First-principles data

[r2SCAN+rVV10 shifted to the HSE06 gap] C11H15LaO10 [P-1]: optical absorption edge at 1 μm⁻¹ (direct transitions only) = 4.23 eV, calculated offset of the absorption onset above the band gap = 0.21 eV, optical absorption edge at 10 μm⁻¹ (direct transitions only) = 4.27 eV, absorption coefficient at 589 nm from direct transitions = 0.00 per μm, limiting efficiency of a 0.5-micrometre-thick solar cell based on the direct absorption spectrum = 0.0 %
[r2SCAN+rVV10 shifted to the HSE06 gap] F18 P2 Sr1 Xe3 [C2/m, No. 12]: optical absorption edge at 1 μm⁻¹ (direct transitions only) = 5.31 eV, calculated offset of the absorption onset above the band gap = 0.28 eV, optical absorption edge at 10 μm⁻¹ (direct transitions only) = 6.76 eV, absorption coefficient at 589 nm from direct transitions = 0.00 per μm, limiting efficiency of a 0.5-micrometre-thick solar cell based on the direct absorption spectrum = 0.0 %
[r2SCAN+U shifted to the HSE06 gap] Co1 Cr1 F6 Tl1 [Cm, No. 8]: optical absorption edge at 1 μm⁻¹ (direct transitions only) = 4.64 eV, calculated offset of the absorption onset above the band gap = 0.82 eV, optical absorption edge at 10 μm⁻¹ (direct transitions only) = 6.58 eV, absorption coefficient at 589 nm from direct transitions = 0.00 per μm, limiting efficiency of a 0.5-micrometre-thick solar cell based on the direct absorption spectrum = 0.0 %
[r2SCAN shifted to the HSE06 gap] Ag2SO4 (silver sulfate) [I-42m, No. 121]: optical absorption edge at 1 μm⁻¹ (direct transitions only) = 4.11 eV, calculated offset of the absorption onset above the band gap = 1.49 eV, optical absorption edge at 10 μm⁻¹ (direct transitions only) = 5.86 eV, absorption coefficient at 589 nm from direct transitions = 0.00 per μm, limiting efficiency of a 0.5-micrometre-thick solar cell based on the direct absorption spectrum = 0.0 %